DFT results

When the reaction OH* + Si(nBu)(OH)3 → C4H11O3Si* + H2O (Si(nBu)(OH)3 = butyltrihydroxysilane) on amorphous SiO2 with 4.1 OH per 100 Å² of surface (supercell area of 1.45 nm²) is calculated with optB88-vdW//r2SCAN+rVV10 (remark: r2SCAN+rVV10 missed its lab check on barriers; one patch of a glass that a learned potential made; the adsorbed and transition states count from slightly different forms of the surface; the reference surface relaxed to a lower form; the slab has a lower form), the surface reaction barrier starting from the adsorbed state is 1.51 eV.

We ran r2SCAN+rVV10 on the etch step (*Si)2SiCl2 + HF(g) → (*Si)SiCl2F + *SiH (HF breaking the Si-Si back bond; once the site has reacted with 1 Cl2) on Cl-terminated Si(100)-(2×1) (one Cl per dimer atom) (in-plane cell area of 1.18 nm²) (remark: this method missed its lab check on barriers; includes the strain of a crowded layer) and found that its E_act (adsorbed reactants → TS) is 1.15 eV, its saddle-point energy relative to the separated-reactant asymptote is 0.95 eV, its backward activation energy Ea,b is 2.82 eV and its Ea,overall (largest value of later-state energy minus earlier-state energy) is 1.15 eV.